Simulation summary

With DFT-PBEsol, we obtain for a neutral vacant tin site (next to 1 Ge and 3 Si) in Si3Ge2Sn (Pm, monoclinic) (24 atoms per supercell) a computed occupied-unoccupied gap of 0.000 eV.
Calculations on In3AlPSb3 (Pmm2, orthorhombic) with DFT-PBEsol yield a computed occupied-unoccupied gap of 0.039 eV.
Calculations on a neutral La vacancy (site 3 of 3) in La5Y3Sb8 (R-3m) (32-atom cell) with DFT-PBEsol yield a computed occupied-unoccupied gap of 0.000 eV.
With r2SCAN0, we obtain for P substituting for O (site 3 of 3) in MgY2HfO6 (P21/c) (1 in 24) a computed occupied-unoccupied gap of 2.849 eV, a cell spin magnetic moment of 1 Bohr magnetons and a maximum local spin moment of 0.476 Bohr magnetons.
Calculations on a neutral vacant bromine site in Cs2CuAuCl2Br4 (I4/mmm, tetragonal) (30 atoms per supercell) with DD-RSH-CAM yield a computed occupied-unoccupied gap of 1.078 eV, a cell spin magnetic moment of 1 Bohr magnetons and a maximum local spin moment of 0.818 Bohr magnetons.
With DFT (LDA), we obtain for a thallium atom occupying an indium lattice site (site 3 of 3) in In3Ga3Se5Te (P3m1, trigonal) (substituted fraction x = 1/9) a computed occupied-unoccupied gap of 0.155 eV.
Calculations on Ga4NAs3 (Pm, monoclinic) with DFT-PBEsol yield a computed occupied-unoccupied gap of 0.000 eV.
Calculations on a nickel atom occupying a rhodium lattice site in La7Rh3 (P6_3mc, hexagonal) (substituted fraction x = 1/12) with hybrid DFT (HSE06) (remark: doubtful: the moment doesn't fit the electron count, so bands are partly filled on this k-mesh) yield a computed occupied-unoccupied gap of 0.000 eV, a cell spin magnetic moment of 5.757 Bohr magnetons and a maximum local spin moment of 0.129 Bohr magnetons.
With MN15, we obtain for an arsenic atom occupying a tellurium lattice site (next to 3 Ba, 2 Ca and 1 Sr) in Ba2SrCaTe4 (P2/m, monoclinic) (As doping level: 4.17%) a computed occupied-unoccupied gap of 2.708 eV, a cell spin magnetic moment of 1 Bohr magnetons and a maximum local spin moment of 0.352 Bohr magnetons.
Calculations on Si substituting for As in BiAsSe3 (R3m) (1 in 7) with rVV10 yield a computed occupied-unoccupied gap of 0.018 eV.
Calculations on a rhenium atom occupying a mercury lattice site in zinc blende mercuric sulfide (substituted fraction x = 1/16) with SG4 yield a computed occupied-unoccupied gap of 0.000 eV.
Calculations on a sulfur atom occupying a germanium lattice site in antifluorite dimagnesium germanide (Fm-3m, cubic) (S doping level: 12.5%) with hybrid DFT (HSE06) yield a computed occupied-unoccupied gap of 0.000 eV and a maximum local spin moment of 0.000 Bohr magnetons.
With GW (G0W0@r2SCAN), we obtain for WCl4 (C2/m) a computed occupied-unoccupied gap of 1.438 eV.
Calculations on a neutral vacant fluorine site in RbCl2F (P4/mmm, tetragonal) (32 atoms per supercell) with DFT (LDA) yield a computed occupied-unoccupied gap of 0.618 eV.
With DD-r2SCANH, we obtain for a neutral vacant oxygen site (site 1 of 2) in Mg5NiO6 (C2/m, monoclinic) (36 atoms per supercell) a computed occupied-unoccupied gap of 3.588 eV, a cell spin magnetic moment of 6 Bohr magnetons and a maximum local spin moment of 1.749 Bohr magnetons.
Calculations on InGa6As4Sb3 (P1, triclinic) with mBEEF (remark: doubtful: the k-points may have missed a band edge, or a crossing of bands) yield a computed occupied-unoccupied gap of 0.082 eV.
With hybrid DFT (HSE06), we obtain for Rh substituting for Zn in rock-salt ZnO (Fm-3m) (1 in 16) a computed occupied-unoccupied gap of 0.000 eV.
Calculations on a neutral vacant germanium site (site 7 of 9) in ordered Sn0.0625Ge0.5625Si0.375 (R3m, rhombohedral) (48 atoms per supercell) with DFT (LDA) yield a computed occupied-unoccupied gap of 0.000 eV.
With hybrid DFT (HSE06), we obtain for a manganese atom occupying an arsenic lattice site (4-fold site) in Cd2GeAs4 (Pnma, orthorhombic) (substituted fraction x = 1/16) (remark: doubtful: the moment doesn't fit the electron count, so bands are partly filled on this k-mesh) a computed occupied-unoccupied gap of 0.000 eV, a cell spin magnetic moment of 4.5 Bohr magnetons and a maximum local spin moment of 4.272 Bohr magnetons.
With BEEF-vdW, we obtain for ordered In0.5Ga0.5As (Pmm2, orthorhombic) a computed occupied-unoccupied gap of 0.000 eV.
With MN15, we obtain for a neutral vacant carbon site (site 1 of 4) in TiSi5C6 (R3, rhombohedral) (48 atoms per supercell) a computed occupied-unoccupied gap of 2.626 eV.
With DD-PBE0, we obtain for an iridium atom occupying a vanadium lattice site in cubic zirconium pyrovanadate (Pa-3, cubic) (substituted fraction x = 1/8) a computed occupied-unoccupied gap of 2.913 eV.
Calculations on a lead atom occupying an aluminum lattice site in Mn2CoAl (F-43m, cubic) (substituted fraction x = 1/8) with hybrid DFT (HSE06) (remark: doubtful: the moment doesn't fit the electron count, so bands are partly filled on this k-mesh) yield a computed occupied-unoccupied gap of 0.000 eV, a cell spin magnetic moment of 65.75 Bohr magnetons and a maximum local spin moment of 3.786 Bohr magnetons.
With TM, we obtain for a gold atom occupying a silver lattice site (site 1 of 2) in BaAgO2 (P4/mmm, tetragonal) (Au doping level: 12.5%) a computed occupied-unoccupied gap of 0.000 eV.